## thermal ALD cycle Mo(CO)₆ / purge / CH₃OH / purge for Mo on Mo(110), doses: 10 Pa for 2 s then 100 Pa for 10 s, with 5 s purges
a mean-field microkinetic model on r2SCAN+rVV10//rev-vdW-DF2 (worse than guessing on published processes) results
remark: this model missed its lab check; the model has no sink for the precursor's carbon, so any that stays limits growth; saturation is unsure, as dense layers rebuild the surface; unlimited, CVD-like growth from an endless supply of gas, with solid C favoured; not yet steady
net growth per cycle (GPC) of Mo at 300 °C: 71 atoms/nm²
net growth per cycle (GPC) of Mo at 400 °C: 860 atoms/nm²

## thermal MoSi₂ ALD on Si-terminated hexagonal MoSi₂(10-11) using a Mo(C₆H₆)₂/SiH₃CH₃ pulse sequence, doses: 10 Pa for 2 s then 100 Pa for 10 s, with 5 s purges
a mean-field microkinetic model on optB88-vdW//rev-vdW-DF2 (worse than guessing on published processes) results
remark: this model missed its lab check; the model has no sink for the precursor's carbon, so any that stays limits growth; no growth of MoSi2, with solid SiC favoured; that may be false, as this functional puts deposition too far uphill; the lack of growth may be false, as a ligand can't leave in the model
net growth per cycle (GPC) of Mo at 200 °C: 0.00 atoms/nm²
net growth per cycle (GPC) of Si at 200 °C: 0.00 atoms/nm²

## Mo₅Si₃ growth on the Si-terminated Mo₅Si₃(110) surface by thermal ALD with sequential pulses of Mo(N(CH₃)₂)4 and then Si₂H₆, doses: 10 Pa for 2 s then 100 Pa for 10 s, with 5 s purges
a mean-field microkinetic model on RPBE//rev-vdW-DF2 (worse than guessing on published processes) results
remark: this model missed its lab check; growth from the precursor alone may be false; the model has no sink for the precursor's carbon, so any that stays limits growth; saturation is unsure, as dense layers rebuild the surface; no growth of Mo5Si3; that may be false, as this functional puts deposition too far uphill
net growth per cycle (GPC) of Mo at 100 °C: 0.00 atoms/nm²
net growth per cycle (GPC) of Si at 100 °C: 0.00 atoms/nm²
net growth per cycle (GPC) of Mo at 200 °C: 0.00 atoms/nm²
net growth per cycle (GPC) of Si at 200 °C: 0.00 atoms/nm²
net growth per cycle (GPC) of Mo at 300 °C: 0.00 atoms/nm²
net growth per cycle (GPC) of Si at 300 °C: 0.00 atoms/nm²